{"compound": "defect complex of N_O and H near the interface of amorphous HfO₂ on amorphous In₂O₃", "system": "0.6 Å deep in a-In₂O₃, measured from interface 1", "method": "TASK", "remark": "one site in one model; a metastable level in HSE06; the glass itself may hold the carrier; the passivant doesn't stay bonded at the defect; includes a wider rearrangement of the stack; its depth differs with its charge; the same calculation in HSE06 missed its lab check", "Fermi level above the amorphous In₂O₃ VBM at which charge states +2 and +1 have equal formation energy [eV]": 0.68}